DFT results

[r2SCAN] tantalum nitride in #187, interstitial bromine diffusion, at rest: Br in a N site, N expelled, highest 3D-diffusion saddle, Br neighbours 5 N, 5 Ta, host N and Ta off lattice sites: vibrational quantum of Br for the lower of two modes orthogonal to the reaction coordinate (rigid host) = 40 meV, ħω of Br (stiffer of two modes perpendicular to the path, fixed host) = 45 meV